PET-OMat-S (machine-learned potential) predicts that Cu4Ni2SiGeO10 in Cm (under uniaxial strain of +2.25% in the [001] direction) has a volume per atom of 11.9 Å³ per atom. r2SCAN+D3(BJ) predicts that SrCaNI in P63mc has a volume per atom of 24.5 Å³ per atom. r2SCAN+rVV10 predicts that NiOF3 in C2/m has a volume per atom of 12.1 Å³ per atom. SevenNet-l3i5 (machine-learned potential) predicts that BaSrLa2N2O2 in R3m (ordered R3m structure with 30% unlike-atom pairs) has a volume per atom of 19.5 Å³ per atom. DFT-r2SCAN gives Ba4AgAuO6 in Cmcm (at 20 GPa) a volume per atom of 15.3 Å³ per atom. DFT-r2SCAN predicts that CaY2O4 in Fd-3m has a volume per atom of 15.9 Å³ per atom. rev-vdW-DF2 predicts that Ti6PtIn in Pm-3 (at 1.5 GPa) has a volume per atom of 16.5 Å³ per atom. MACE-MPA-0+D3(BJ) (machine-learned potential) predicts that Au2ZnSiSe4 in Pmn21 (-3% uniaxial strain along [001]) has a volume per atom of 22.8 Å³ per atom.